Compound	Space group	Theory	Result
LaBiCl<sub>6</sub>	C2/m, #12	r²SCAN with spin–orbit coupling	r2SCAN gap with the coupling 3.09 eV
TaMnFeGa	F-43m, #216	r²SCAN with spin–orbit coupling	spin magnetisation 1.01 T
BaCaLa<sub>2</sub>Ru	P4/mmm, #123	r2SCAN	mean Bader basin volume (Ba) 43.1 Å³; mean Bader basin volume (Ca) 20.1 Å³; mean Bader basin volume (La) 38.4 Å³; mean Bader basin volume (Ru) 44.2 Å³
TaMnB<sub>3</sub>	Cmcm, #63	r2SCAN	nearest neighbours (B–B) 1.77 Å; nearest neighbours (Mn–B) 2.14 Å; nearest neighbours (Ta–B) 2.38 Å